DFT results

compound, symmetry, case, method, remark, ²⁹Si a_iso [MHz], ²⁹Si anisotropic HFCC A_aniso (A∥ = A_iso + 2A_aniso) [MHz]
diamond cubic Si, Fd-3m, "interstitial Os, charge 0, spin 1, about Td symmetry, nucleus: Si with 4 Si at 2.35 to 2.39 Å and 1 Os at 2.71 Å, 2.71 Å from the atom with the most spin, mean of 6 alike", hybrid DFT (HSE06), "rough, as it's sensitive to the k-mesh; the isotropic part lacks core polarization", 6.52, 0.48
4H-SiC, P6_3mc, "O_i-O_i, 4H polytype, charge +1, spin 1/2, about Cs symmetry, nucleus: Si with 2 O at 1.58 to 1.70 Å and 2 C at 1.78 Å, 2.61 Å from the atom with the most spin", PBEsol on HSE06 geometries, this charge is never the stable one; the isotropic part lacks core polarization, -19.3, -5.97
beta-Si3N4, -, "V_N-Ti_Si, charge -2, spin 1/2, on the N site with 3 Si at a mean 1.74 Å, about Cs symmetry, nucleus: Si with 4 N at 1.67 to 1.76 Å, 3.2 Å from the atom with the most spin, mean of 2 alike", DD-PBE0 on HSE06 geometries, the isotropic part lacks core polarization, -7.35, -0.55